Calculated properties

LAK on r2SCAN geometries gives an O atom (bonded to 1 In, 1 Ga and 1 Zn; 3.84 Å from the defect) at interstitial H (charge -1; as H on metal; nearest metals Ga at 1.7 Å, In at 2.2 Å, Ga at 2.8 Å, Zn at 2.9 Å and In at 3.0 Å) in amorphous In-Ga-Zn-O (In:Ga:Zn = 2:3:1) (remark: such values missed their lab check; a learned potential made the glass; usually not the lowest form at this charge; includes a lasting rearrangement of the glass) a ¹⁷O QCC (C_Q) of 4.03 MHz.